DFT results

According to PBEsol, the (100) surface of Pt$_{2}$GeBi [Pbcm] (7.8 Å film) has a calculated electronic band gap of 0.00 eV.

At the PBEsol level, the (010) surface of Pt$_{5}$PdGe$_{2}$Si [Amm2] (17.1 Å film) shows a calculated electronic band gap of 0.00 eV.